Calculated properties

With HSE06 on r2SCAN+rVV10 geometries, we obtain for the SnSe2/In2Te3 heterobilayer with polar α-In2Se3-type In2Te3 ((2×2)/(√3×√3)R30° supercell, polar layer strained to match, polarization pointing away from SnSe2 on its octahedral side) (remark: not checked against measurements) a valence band maximum relative to the vacuum above (at 0.50 of the way from Γ to K in the supercell's folded zone) of -6.127 eV, a share of the valence band maximum on layer 1 from the bottom of 100 %, a share of the valence band maximum on layer 2 from the bottom of 0.00 %, a conduction band minimum relative to the vacuum above (at Γ in the supercell's folded zone) of -5.090 eV, a share of the conduction band minimum on layer 1 from the bottom of 1 % and a share of the conduction band minimum on layer 2 from the bottom of 99 %.

Calculations on an antiparallel bilayer of CdI2-type ZnBr2 on SnS2 in AbC AcB stacking (sites lettered from the bottom, anions in capitals, strained to a common lattice) with r2SCAN+rVV10 (remark: not checked against measurements) yield a valence band maximum relative to the vacuum above (at 0.32 of the way from Γ to M) of -7.075 eV, a share of the valence band maximum on layer 1 from the bottom of 96 %, a share of the valence band maximum on layer 2 from the bottom of 4 %, a conduction band minimum relative to the vacuum above (at M) of -5.102 eV, a share of the conduction band minimum on layer 1 from the bottom of 98 % and a share of the conduction band minimum on layer 2 from the bottom of 2 %.

Calculations on a bilayer of GaSe-type Ga2SSe (Se-Ga-Ga-S from the bottom) on HfS2 in AbC BaaB stacking (stacking sequence read from the bottom up, capital letters denote anions, lattice-matched by strain) with LDA (remark: not checked against measurements) yield a valence band maximum relative to the vacuum above of -6.233 eV and a conduction band minimum relative to the vacuum above of -5.640 eV.

Calculations on a 6-layer stack of BN in Ab Ca Ab Bc Ab Bc stacking (anion positions in capital letters, lowest atomic plane first) with LDA (remark: not checked against measurements) yield a valence band maximum relative to the vacuum above of -5.886 eV and a conduction band minimum relative to the vacuum above of -1.833 eV.

With HSE06 on r2SCAN+rVV10 geometries, we obtain for a monolayer of NbOI2-type TaOFCl (Cl and F on alternate bridges, with the metals paired across Cl) (initialized with a polar distortion and relaxed) (remark: not checked against measurements; it has no polar well) a valence band maximum relative to the vacuum above (at X) of -6.044 eV and a conduction band minimum relative to the vacuum above (at Y) of -4.253 eV.

Calculations on a bilayer of SnSSe (Se-Sn-S from the bottom) on ZrSe2 in AbC AcB stacking (sites lettered from the bottom, anions in capitals, strained to a common lattice) with HSE06 on r2SCAN+rVV10 geometries (remark: not checked against measurements) yield a valence band maximum relative to the vacuum above (at Γ) of -6.394 eV, a share of the valence band maximum on layer 1 from the bottom of 99 %, a share of the valence band maximum on layer 2 from the bottom of 1 %, a conduction band minimum relative to the vacuum above (at M) of -5.300 eV, a share of the conduction band minimum on layer 1 from the bottom of 97 % and a share of the conduction band minimum on layer 2 from the bottom of 3 %.

With HSE06 on r2SCAN+rVV10 geometries, we obtain for a bilayer of SnSSe (Se-Sn-S from the bottom) on SnS2 in AbC BcA stacking (sites lettered from the bottom, anions in capitals, strained to a common lattice) (remark: not checked against measurements) a valence band maximum relative to the vacuum above (at Γ) of -6.779 eV, a share of the valence band maximum on layer 1 from the bottom of 0.00 %, a share of the valence band maximum on layer 2 from the bottom of 100 %, a conduction band minimum relative to the vacuum above (at M) of -5.437 eV, a share of the conduction band minimum on layer 1 from the bottom of 72 % and a share of the conduction band minimum on layer 2 from the bottom of 28 %.

With optB86b-vdW, we obtain for a 2-QL In2Te3 film (α-In2Se3 prototype) with AcBbA–BcCaB stacking and a tetrahedral–tetrahedral interface (anion positions in capital letters, lowest atomic plane first) (remark: not checked against measurements; a layer's own planes slip at some shifts, so it may keep its form only by symmetry) a valence band maximum relative to the vacuum above of -5.593 eV and a conduction band minimum relative to the vacuum above of -5.215 eV.